Calculated properties

Compound & Space group & System & Method & E$_{vac}$ − E$_{CBM}$ [eV] \\
\hline
Sc$_2$Se$_3$(010) surface & P2$_1$/m & 3.8 Å film & HSE03 & 4.0 \\